crystal	system	functional	remark	harmonic wavenumber [cm-1]
OH-terminated α-cristobalite SiO$_{2}$(101) with 4.9 single Si-OH groups per nm²	band of the Si-O stretch of OH bonded to Si and Zr (one mode per cell) at the reacting site after the step O-SiMe3* + ZrCl4 → O-ZrCl3* + SiMe3Cl (earlier: SiMe3(NMe2) binds at O-H and loses NMe2 as HNMe2), 1.6 nm² cell	rev-vdW-DF2	such values missed their lab check in r2SCAN+rVV10; the product may have lower forms; less sure, as it couples to atoms that were held	806